Computed values

With r2SCAN+U, we obtain for chromium(II) chloride (space group Pnnm) a nearest neighbours (Cr–Cl) of 2.39 Å.
With DFT (r2SCAN), we obtain for Ba2PtAuIn4 (space group Amm2) a nearest neighbours (Pt–In) of 2.78 Å, a nearest neighbours (Au–In) of 2.82 Å, a nearest neighbours (Ba–Pt) of 3.35 Å and a nearest neighbours (Ba–Au) of 3.41 Å.
Calculations on Sm2As4O9 (space group P-1) with DFT (r2SCAN) yield a nearest neighbours (As–O) of 1.72 Å and a nearest neighbours (Sm–O) of 2.34 Å.
With DFT (r2SCAN), we obtain for MnCo4Ni4 (space group I4/mmm) a nearest neighbours (Co–Co) of 2.38 Å, a nearest neighbours (Ni–Ni) of 2.44 Å and a nearest neighbours (Mn–Ni) of 2.51 Å.
With r2SCAN+U+rVV10, we obtain for CdMn3Cl8 (space group R-3m) a nearest neighbours (Mn–Cl) of 2.55 Å and a nearest neighbours (Cd–Cl) of 2.62 Å.
With DFT (r2SCAN), we obtain for La(SeH)2Cl (space group P2_1/m) a nearest neighbours (H–Se) of 1.46 Å and a nearest neighbours (La–Cl) of 2.98 Å.
With r2SCAN+U+rVV10, we obtain for Cs3AgMn2Cl9 (space group P-3m1) a nearest neighbours (Mn–Cl) of 2.45 Å, a nearest neighbours (Ag–Cl) of 2.63 Å and a nearest neighbours (Cs–Cl) of 3.57 Å.
Calculations on Mg8ZnGa2 (space group Immm) with DFT (r2SCAN) yield a nearest neighbours (Mg–Zn) of 2.80 Å, a nearest neighbours (Mg–Ga) of 2.84 Å and a nearest neighbours (Mg–Mg) of 2.98 Å.
With r2SCAN+U, we obtain for Tl2CuPdF6 (space group I4/mmm) a nearest neighbours (Cu–F) of 1.93 Å, a nearest neighbours (Pd–F) of 2.15 Å and a nearest neighbours (Tl–F) of 2.91 Å.
With DFT (r2SCAN), we obtain for LaCuAsP (space group I4/mmm) a nearest neighbours (Cu–P) of 2.40 Å, a nearest neighbours (As–As) of 2.78 Å and a nearest neighbours (La–P) of 3.05 Å.
Calculations on ScZrIn2 (space group P4/mmm) with DFT (r2SCAN) yield a nearest neighbours (Sc–In) of 3.14 Å and a nearest neighbours (Zr–In) of 3.15 Å.
Calculations on Hf5Fe3 (space group P4/mmm) with DFT (r2SCAN) yield a nearest neighbours (Hf–Fe) of 2.70 Å.
Calculations on Th6Mn23 (space group Fm-3m) with DFT (r2SCAN) yield a nearest neighbours (Mn–Mn) of 2.64 Å and a nearest neighbours (Th–Mn) of 3.18 Å.
Calculations on Ag2BiSbSe4 (space group Imma) with DFT (r2SCAN) yield a nearest neighbours (Ag–Se) of 2.85 Å, a nearest neighbours (Sb–Se) of 2.91 Å and a nearest neighbours (Bi–Se) of 2.95 Å.
With r2SCAN+rVV10, we obtain for BaYTe2F (space group P4/mmm) a nearest neighbours (Y–F) of 2.18 Å, a nearest neighbours (Y–Te) of 3.00 Å and a nearest neighbours (Ba–Te) of 3.71 Å.
With DFT (r2SCAN), we obtain for TiZn7 (space group R-3m) a nearest neighbours (Zn–Zn) of 2.49 Å and a nearest neighbours (Ti–Zn) of 2.69 Å.